Computed values

| Compound | System | Functional | Remark | Electronic energy change of the reaction, ΔE [eV] | Thermodynamic driving force as ΔG of reaction at 200 °C, each gas at 1 bar [eV] | Thermodynamic driving force as ΔG of reaction at 300 °C, each gas at 1 bar [eV] | Thermodynamic driving force as ΔG of reaction at 400 °C, each gas at 1 bar [eV] |
|---|---|---|---|---|---|---|---|
| reaction 1/2 [RhCl(CO)2]2(g) + 1/2 SiH4(g) → Rh(s) + 1/2 SiCl2(g) + 2 CO(g) + H2(g) | - | optB88-vdW//rev-vdW-DF2 | this method missed its lab check, putting depositions too far uphill | 1.50 | -0.31 | -0.65 | -0.98 |
| the reaction Ru(C6H6)(chd)(g) + 12 (CH3)2NNH2(g) → Ru(s) + 12 CH3NCH2(g) + 12 HCN(g) + 19 H2(g) | chd: 1,3-cyclohexadiene | optB88-vdW//rev-vdW-DF2 | this method missed its lab check, putting depositions too far uphill | 19.49 | -7.22 | -11.61 | -16.07 |
| reaction Ir(acac)3(g) + 9/2 CH3CH(CH3)OH(g) → Ir(s) + 9/2 CH3C(CH3)O(g) + 6 CH3CHO(g) + 3/2 C2H4(g) | acac: acetylacetonate | r²SCAN+rVV10//rev-vdW-DF2 | this method missed its lab check, putting depositions too far uphill | 5.68 | -1.07 | -2.29 | -3.51 |
| reaction 2 MoO2Cl2(g) + 8 HCOOH(g) → Mo(s) + MoCl4(g) + 8 CO2(g) + 4 H2(g) + 4 H2O(g) | - | RPBE//rev-vdW-DF2 | this method missed its lab check, putting depositions too far uphill | -0.14 | -4.84 | -5.65 | -6.48 |